First-principles data

GaCu2 [I4/mmm], in the ScCu2 lattice; PW91; density of states within about 0.2 eV of the Fermi energy 0.305 states/eV per atom; avg. Fermi velocity vF 10.39 10⁵ m/s
Hf2Ge [I4/mcm], (001) biaxial strain, ε = -0.75%; PBE+SOC; density of states within about 0.2 eV of the Fermi energy 0.400 states/eV per atom
TiAs [P63/mmc], in the TiS lattice; LDA; density of states within about 0.2 eV of the Fermi energy 1.004 states/eV per atom; avg. Fermi velocity vF 3.212 10⁵ m/s
AgCo2Ge [Fm-3m], in the LiCo2Ge lattice; LDA; density of states within about 0.2 eV of the Fermi energy 0.800 states/eV per atom; avg. Fermi velocity vF 2.491 10⁵ m/s; largest single-site spin moment (m_max) 0.000 μB
TaZrC2 [P4/mmm]; r2SCAN; density of states within about 0.2 eV of the Fermi energy 0.268 states/eV per atom; avg. Fermi velocity vF 8.004 10⁵ m/s
LaAuSb2 [P4/nmm]; PBEsol (remark: doubtful: the k-mesh, or the interpolation on it, may be too coarse); density of states within about 0.2 eV of the Fermi energy 0.297 states/eV per atom